First-principles data

Compound & Method & Remark & Decadic logarithm of the forward rate coefficient in s⁻¹ at 200 °C & Decadic logarithm of the forward rate coefficient in s⁻¹ at 300 °C & Decadic logarithm of the forward rate coefficient in s⁻¹ at 400 °C \\
\hline
Ir(cyclo[CH2CH2CHCHCH2CHCHCH])(ethylcyclopentadienyl)* → Ir(ethylcyclopentadienyl)* + cyclo[CH2CH2CHCHCH2CHCHCH]* on the Ir(100) surface & harmonic transition-state theory on rev-vdW-DF2 & this method missed its lab check on barriers; an adsorbate's ring lies on the surface, and has nearly left its metal; DFT didn't follow the whole path & -1.1 & 1.4 & 3.2 \\